DFT results

LaIrSi$_2$ [Cmcm]; r2SCAN meta-GGA; modulus of rigidity (G): 55 GPa; Young's modulus of elasticity: 144 GPa
Pb$_2$ZnWO$_6$ [Pmn2$_1$]; an optimally tuned hybrid (PBE-based); tuned short-range exact-exchange mixing parameter: 19.6 %; mean-square spread of the Wannier orbital chosen for optimal tuning: 1.53 Å²
SrAu$_3$Zn$_2$ [P6/mmm]; r2SCAN meta-GGA; magnetization M: 0.0 Bohr magnetons per atom
BaCaSi$_2$O$_6$ [P4/mmm]; r2SCAN meta-GGA; density: 5.47 g/cm^3; atomization energy per atom: 5.94 eV/atom